1. quartz-type GeO2, magnesium replacing germanium (Mg_Ge), charge +2, spin 2, about C1 symmetry, nucleus: Ge with 4 O at 1.74 to 1.80 Å, 1.8 Å from the atom with the most spin: PBEsol on HSE06 geometries (remark: a lower, rearranged state exists; the ground state is unsure; another electronic state than HSE06's) nuclear quadrupole coupling constant CQ of ⁷³Ge -14.1 MHz, net spin within the atom's Voronoi cell -0.010 electrons